DFT results

Ag2SiTeO6 (R3) by r2SCAN meta-GGA (remark: without LO-TO splitting) => ω_max(Γ) 729 cm-1
CdHgTl2Cl2 (P-4m2, tetragonal) by HSE06 hybrid DFT => mixing energy relative to HgTlCl and CdTlCl in the P4/nmm structure -3.437 meV atom⁻¹